When SrCu₂O₂ (I4₁/amd) is calculated with r2SCAN, the B/G is 2.83, the speed of sound (longitudinal) is 4.67 km s⁻¹, the transverse wave speed c_T is 2.29 km s⁻¹, the average speed of sound is 2.57 km s⁻¹, the Debye temperature T_D is 313 K and the glass limit of κ_lat is 0.86 W m-1 K-1.
When ScTiPd₄Al₂ (P4/mmm) is calculated with r2SCAN (remark: metallic, and in good metals electrons carry most of the heat), the B/G is 3.46, the speed of sound (longitudinal) is 5.29 km s⁻¹, the transverse wave speed c_T is 2.42 km s⁻¹, the average speed of sound is 2.72 km s⁻¹, the Debye temperature T_D is 326 K and the glass limit of κ_lat is 0.91 W m-1 K-1.
When Sc3MgNi2 (P4/mmm) is calculated with r2SCAN (remark: metallic, and in good metals electrons carry most of the heat), the B/G is 1.89, the speed of sound (longitudinal) is 5.55 km s⁻¹, the transverse wave speed c_T is 3.09 km s⁻¹, the average speed of sound is 3.44 km s⁻¹, the Debye temperature T_D is 389 K and the glass limit of κ_lat is 0.94 W m-1 K-1.
When Mg₂HfZr₉ (P4/mmm) is calculated with r2SCAN (remark: metallic, and in good metals electrons carry most of the heat), the B/G is 2.04, the speed of sound (longitudinal) is 4.69 km s⁻¹, the transverse wave speed c_T is 2.55 km s⁻¹, the average speed of sound is 2.85 km s⁻¹, the Debye temperature T_D is 299 K and the glass limit of κ_lat is 0.68 W m-1 K-1.
When BaSrZn2O2Se2 (P3m1) is calculated with r2SCAN, the B/G is 2.12, the speed of sound (longitudinal) is 4.29 km s⁻¹, the transverse wave speed c_T is 2.31 km s⁻¹, the average speed of sound is 2.57 km s⁻¹, the Debye temperature T_D is 274 K and the glass limit of κ_lat is 0.63 W m-1 K-1.
When HfMnGe (P6̄2m) is calculated with r2SCAN (remark: metallic, and in good metals electrons carry most of the heat), the B/G is 1.51, the speed of sound (longitudinal) is 4.78 km s⁻¹, the transverse wave speed c_T is 2.83 km s⁻¹, the average speed of sound is 3.14 km s⁻¹, the Debye temperature T_D is 366 K and the glass limit of κ_lat is 0.89 W m-1 K-1.
When Y2RuAg (P4/mmm) is calculated with r2SCAN (remark: metallic, and in good metals electrons carry most of the heat), the B/G is 2.39, the speed of sound (longitudinal) is 4.27 km s⁻¹, the transverse wave speed c_T is 2.21 km s⁻¹, the average speed of sound is 2.47 km s⁻¹, the Debye temperature T_D is 264 K and the glass limit of κ_lat is 0.62 W m-1 K-1.
We ran r²SCAN+U on MnTaWO6 (P42nm) and found that its B/G is 2.24, its speed of sound (longitudinal) is 6.20 km s⁻¹, its transverse wave speed c_T is 3.28 km s⁻¹, its average speed of sound is 3.67 km s⁻¹, its Debye temperature T_D is 481 K and its glass limit of κ_lat is 1.4 W m-1 K-1.